{"compound": "Sr₂Bi₃", "space_group": "C2/m, No. 12", "system": "Sn_Bi center (9-fold site), site fraction 1/15", "method": "BLYP", "density of states within about 0.4 eV of the Fermi level [states/eV per atom]": 0.411}
{"compound": "YPdZn₄", "space_group": "F-43m, No. 216", "system": "Zr_Y center, site fraction 1/4", "method": "HSE06", "density of states within about 0.4 eV of the Fermi level [states/eV per atom]": 0.408}